First-principles data

We ran r2SCAN+rVV10 on tetrakis(dimethylamido)hafnium adsorbed on a full inhibitor layer of 1,3-diisopropylimidazol-2-ylidene (bound by IiPr → C9H15N2* + ½ H2; 1.3 per nm²), less one molecule per cell, on W (110), bare (1.48 nm² cell) (remark: not checked against measurements) and found that its molecular adsorption energy (negative if bound) is -2.89 eV. We ran transition-state theory on ωB97M-V//r2SCAN+rVV10 on the reaction [C2H3O2]* + AlMe2(OiPr) → Me* + [C2H3O2]AlMe(OiPr)* (AlMe2(OiPr) = isopropoxodimethylaluminium) at a full inhibitor layer of acetic acid (bound by AcOH + OH* → C2H3O2* + H2O; 5.4 per nm²), less one molecule per cell, on amorphous Al2O3 surface with an OH density of 7.2 nm⁻² (1.11 nm² cell, gas at 10 Pa) (remark: not checked against measurements; an unconfirmed saddle; one patch of a glass that a learned potential made; the reference layer relaxed to a lower form; the slab has a lower form; with estimated vibrations) and found that its log10 of the rate constant of the reaction from the adsorbed state in s⁻¹ (250 °C) is -6.7. When an extra Li atom in hydrogenated amorphous silicon nitride (SiN:H) with 20% H (Fermi level at mid-gap) is calculated with HSE06 on r2SCAN geometries (remark: not checked against measurements; the glass is a bond-switching model), the most stable charge state is 1 e. We ran harmonic transition-state theory on RPBE//rev-vdW-DF2 on the surface reaction Si2H6_ads → SiH3SiH2_ads + H_ads on Mo(110) with 5.3 × 10¹⁴ cm⁻² of preadsorbed Cl (1.12 nm² cell) and found that its log10 of the reaction probability per collision from the gas (300 °C, if the layer doesn't block it) is 0.0. We ran r2SCAN meta-GGA on an O atom (bonded to 2 In and 1 Zn; 3.77 Å from the defect) at interstitial H (charge -1; as H on metal; nearest metals In at 1.8 Å, In at 2.8 Å, Ga at 3.0 Å, Zn at 3.2 Å and In at 3.3 Å) in amorphous InGaZnO4 of low density (5.24 g/cm³) (remark: such values missed their lab check; a learned potential made the glass; usually not the lowest form at this charge; includes a lasting rearrangement of the glass) and found that its quadrupole coupling C_Q of ¹⁷O is -4.27 MHz and its field-gradient asymmetry η is 0.71. We ran HSE06 hybrid DFT on polar orthorhombic (Pca21) ZrO2 with Tm on 18.8% of the cation sites and compensating vacancies on 4.69% of the O sites (stress-free, one quasi-random Zr26Tm6O61 cell) (remark: the polar phase is strongly distorted) and found that its mean static permittivity (at fixed strain) is 28.3, its static permittivity along the long axis a (at fixed strain) is 22.8, its static permittivity along b (at fixed strain) is 26.0 and its static permittivity along the polar axis c (at fixed strain) is 36.1. When a pair of neutral Sc and Lu atoms in vacuum (lowest electronic state found, relative to the separate atoms) is calculated with scalar-relativistic r2SCAN (remark: not checked against measurements), the interaction energy (2.2 Å apart) is -0.225 eV and the interaction energy (2.4 Å apart) is -0.977 eV. We ran PBE0-D3(BJ)//ωB97X-D3(BJ) on gaseous WF2Cl⁻ (triplet, anion of: chlorodifluorotungsten) (remark: the singlet is spin-contaminated, so the true gap is probably about twice this) and found that its electronic energy of the singlet relative to the triplet is 0.33 eV.